First-principles data

CsBiHgTe3 (No. 63)
functional: HSE06
computed lowest direct bandgap: 1.15 eV
computed electronic band gap Eg with SOC included: 0.44 eV

CaZrAs2 (R-3m)
functional: r2SCAN
net spin moment: 0.0 μB/atom